Calculated properties

According to LDA, Cd2Mg2SSe3 (P3m1, #156) has a mean electron effective mass of 0.14 electron masses.

According to LDA, TaCo2Ni (P4/mmm) has a net magnetic moment of 0.17 μB per atom.

At the PBEsol level, Mn2PdTi3 (P4/mmm, #123) shows an elastic constant C33 of 315.6 GPa, an elastic constant C44 of 35.34 GPa, a Poisson's ratio (Hill average) of 0.353, a longitudinal speed of sound in a polycrystal of 6.088 km/s, a transverse speed of sound in a polycrystal of 2.901 km/s and an elastic Debye temperature of 408.1 K.

At the SG4 level, Al6CaPd (P4/mmm, #123) shows an elastic constant C33 of 125.4 GPa, an elastic constant C44 of 43.64 GPa, a Poisson's ratio (Hill average) of 0.296, a longitudinal speed of sound in a polycrystal of 6.271 km/s, a transverse speed of sound in a polycrystal of 3.376 km/s and an elastic Debye temperature of 420.0 K.